{"compound": "YSc2InN4", "space_group": "R-3m", "system": "-1.2% uniaxial strain parallel to [0001]", "method": "DFT-HSE06", "theoretical band gap Eg [eV]": 1.76}
{"compound": "PtNi3Si8", "space_group": "R-3m", "method": "MACE-MPA-0 (machine-learned potential)", "remark": "without LO-TO splitting", "top zone-centre optical mode [1/cm]": 333}
{"compound": "RbCOF3 (rubidium trifluoromethoxide)", "space_group": "P2_1/c", "method": "SevenNet-l3i5 (machine-learned potential)", "mean atomic volume [Å³ per atom]": 16.7}
{"compound": "Cu2GaBS4", "space_group": "I-4", "method": "vdW-DF-cx", "orientationally averaged effective hole mass (harmonic average) [mₑ]": 0.812}
{"compound": "LaYSc2O6", "space_group": "I-42m", "system": "+1% biaxial strain in the (110) plane", "method": "DFT-PBEsol", "strain energy [meV per atom]": 2.603, "half-trace of the in-plane stress tensor (compression negative) [GPa]": 3.514}
{"compound": "PbSiCSn", "space_group": "R3m", "system": "at 4.5 GPa", "method": "rev-vdW-DF2", "mean atomic volume [Å³ per atom]": 19.6}
{"compound": "TaSbO5", "space_group": "I4mm", "system": "at 2.5 GPa", "method": "DFT-r2SCAN", "remark": "doubtful", "electron effective mass m* [mₑ]": 1.22}
{"compound": "MgBeO2", "space_group": "P3m1", "system": "+1% uniaxial strain parallel to [1-100]", "method": "SevenNet-0 (machine-learned potential)", "mean atomic volume [Å³ per atom]": 9.6}